Calculated properties

RPBE on r2SCAN+rVV10 geometries predicts that one Hf atom on free-standing monolayer 1H-MoTe2 with O in place of one Te of the upper face (remark: not checked against measurements; the top is a crossing of two electronic states; the atom pulls one of the sheet's from its place; from below, a trap on the path costs more to leave; assumes that the spin changes freely) has an activation energy for passing through the sheet from above, starting from the landing site of 3.80 eV and an energy barrier for penetration through the sheet from below, measured from the landing site of 0.21 eV.

HSE06 on r2SCAN geometries predicts that c-Ge (Fd-3m) containing 1.4×10²¹ O atoms per cm³ on lattice sites (3.12 at.%) (periodic array of neutral dopants, at the undoped r2SCAN lattice, site symmetry mm2, no spin-orbit coupling, conduction band edge taken at L) (remark: not checked against measurements; the host is distorted throughout the cell; another form is close in energy, and other methods may prefer it; its carriers are neither clearly free nor bound) has a calculated occupied–unoccupied gap of the doped cell on the sampled k-grid of 0.132 eV.

rev-vdW-DF2 predicts that SiH3Cl* dissociation into SiH2Cl* and H* on the Si-terminated (112) surface of tetragonal MoSi2 with 8.1 preadsorbed Cl atoms per nm² (periodic surface cell of 1.24 square nanometres) (remark: this method missed its lab check on clean surfaces' barriers; the layer has a lower arrangement that the search missed; the surface itself rearranges; the layer rearranges into a higher form than its reference, and a lower one may exist; may include a further rebuilding of the surface) has a TS energy vs. gas-phase reactant of 1.42 eV and a change in transition-state energy from the clean surface, with both energies relative to the gas of 1.43 eV.

DFT (r2SCAN) gives Ir on Ga's site in zinc-blende GaP (space group F-43m) (net spin 0 μB at charge +2 and 1 μB at charge +1) (remark: this method missed its lab check) a (2+/1+) level relative to the valence band maximum of 0.09 eV and a (2+/1+) level's depth below the conduction band minimum of 1.76 eV.